First-principles data

ilmenite NaBiO3 (space group R-3)
functional: HSE
formation energy: -1.10 eV per atom

Zr₃C₂N (space group #164)
functional: r²SCAN
formation energy: -1.37 eV per atom

(111̄)-oriented high-temperature LaBO₃ surface
functional: r²SCAN
ionization potential: 6.07 eV

Ta₅Se₂ (space group #139)
functional: rev-vdW-DF2
net magnetic moment: 0.00 μB per atom

Ti5CN4 (space group R-3m)
functional: GGA-PBEsol
resistivity at 300 K of a square wire 8 nm wide: 25.2 μΩ cm

ThNiSn (space group #216)
functional: HSE
calculated band gap: 0.57 eV

Y₃Ni₄Ga₄ (space group #71)
functional: r²SCAN
shear modulus: 32 GPa
Young's modulus: 87 GPa

Ag₂CuSbTe₄ (space group #121)
functional: r2SCAN+rVV10
density: 6.16 g/cm³
energy above competing phases: 78 meV/atom
cohesive energy: 2.92 eV/atom
states at Fermi level: 0.32 per eV per atom

FeSi-type RuSi (space group #198)
functional: r2SCAN0
volume: 12.7 Å³ per atom

SrDy2O4 (space group Pnma)
functional: r²SCAN
remark: without LO-TO splitting
highest zone-center phonon frequency: 619 cm⁻¹

SrZr(BO₃)₂ (space group #148)
functional: r²SCAN
bulk modulus: 110 GPa

Li₄Sr₃Ge₂N₆ (space group #12)
functional: r²SCAN
density: 4.46 g/cm³
energy above competing phases: -14 meV/atom
cohesive energy: 3.94 eV/atom

tetradymite (Bi₂Te₂S)
functional: strained cells' stresses (r2SCAN+D4)
longitudinal modulus, as AMSET was given it: 50 GPa

NaBaBi (space group P-62m), temperature: 300, mass of: Bi, mass: 72.6
functional: Boltzmann equation in r2SCAN, with Bi's mass set to 72.6
share of the lattice thermal conductivity that is tunnelling between modes at 300 K by the Boltzmann equation in r2SCAN, with one element's mass changed: 6.92 %
share of the heat-carrying phonons' scattering that is by four-phonon collisions at 300 K by the Boltzmann equation in r2SCAN, with one element's mass changed: 6.2 %
free path beyond which half of the heat is carried at 300 K by the Boltzmann equation in r2SCAN, with one element's mass changed: 23.3 nm
lattice thermal conductivity along a at 300 K by the Boltzmann equation in r2SCAN, with one element's mass changed: 1.21 W/(m K)
lattice thermal conductivity along b at 300 K by the Boltzmann equation in r2SCAN, with one element's mass changed: 1.21 W/(m K)
lattice thermal conductivity along c at 300 K by the Boltzmann equation in r2SCAN, with one element's mass changed: 1.74 W/(m K)

Zn3Al2S6 (space group R3)
functional: r²SCAN
lattice thermal conductivity along a at 300 K by the Boltzmann equation in r2SCAN: 11.44 W/(m K)
lattice thermal conductivity along b at 300 K by the Boltzmann equation in r2SCAN: 11.44 W/(m K)
lattice thermal conductivity along c at 300 K by the Boltzmann equation in r2SCAN: 10.64 W/(m K)
free path beyond which half of the heat is carried at 300 K by the Boltzmann equation in r2SCAN: 229.5 nm
mean lattice thermal conductivity with one isotope of each element at 300 K by the Boltzmann equation in r2SCAN: 11.41 W/(m K)
share of the heat-carrying phonons' scattering that is by four-phonon collisions at 300 K by the Boltzmann equation in r2SCAN: 9.1 %

TbCoGa₅ (space group #123)
functional: r2SCAN, with independent particles
film's extinction coefficient k at 365 nm: 3.64
film's refractive index n at 365 nm: 2.40

(101̄1)-oriented LuFe₄B surface (space group #191)
functional: r²SCAN
surface energy: 2.37 J/m²

MgZnS₂ (space group #33), temperature: 300
functional: HSE
lattice thermal conductivity along c at 300 K by the Boltzmann equation in HSE06: 13.48 W/(m K)

(101)-oriented Hf₄AlSi surface (space group #97)
functional: r2SCAN+rVV10
surface energy: 2.37 J/m²

Ta9VO25 (space group I-4)
functional: r²SCAN
static dielectric constant: 41.5

Y₂Ir₂In (space group #127), start: r²SCAN
functional: G0W0 from r2SCAN
lifetime of electrons at 2 eV by G0W0: 5.8 fs
inelastic mean free path of electrons at 2 eV by G0W0: 2.8 nm
lifetime of holes at 2 eV by G0W0: 5.3 fs
inelastic mean free path of holes at 2 eV by G0W0: 1.1 nm
inelastic mean free path of electrons at 5 eV by G0W0: 0.6 nm

La₃AlO (space group #221)
functional: r²SCAN
phonon-limited resistivity at 300 K along the best direction in r2SCAN, with any correction for spin-orbit coupling: 24.58 μΩ cm

Ti2TaSn (space group Fm-3m)
functional: r²SCAN
formation energy: -0.22 eV per atom

AuSbF₆ (space group #2)
functional: PBE0
formation energy: -1.90 eV per atom

Sc₄RuAl₃ (space group #229)
functional: r²SCAN
shear modulus: 61 GPa
Young's modulus: 152 GPa

Au₄Cd (space group #87)
functional: r²SCAN
net magnetic moment: 0.00 μB per atom

Sc₅Co₂ (space group #15)
functional: r²SCAN
spread of the superconducting gap over the Fermi surface in r2SCAN, with any correction for spin-orbit coupling: 23 %
London penetration depth without defects in r2SCAN, with any correction for spin-orbit coupling: 170 nm
coherence length without defects in r2SCAN, with any correction for spin-orbit coupling: 20 nm
product of λ and the phonons' mean square energy in r2SCAN, with any correction for spin-orbit coupling: 218 meV²
logarithmic mean energy of the phonons that couple: 13.5 meV

Ag₂ZnGeS₄ (space group #7), carriers: electrons
functional: HSE06 with spin-orbit coupling where it matters, at 300 K
density-of-states mass of the electrons in HSE06: 0.21 mₑ

Na2NbF7 (space group C2/c), (100) surface
functional: r²SCAN
surface energy: 0.30 J/m²

Sn₂SiSe₆ (space group #15)
functional: HSE
calculated band gap: 2.02 eV

SrB2O4 (space group Pbcn)
functional: r2SCAN+rVV10
shear modulus: 40 GPa
Young's modulus: 103 GPa

(010)-oriented VMnGa₅ surface (space group #65)
functional: r²SCAN
work function: 4.57 eV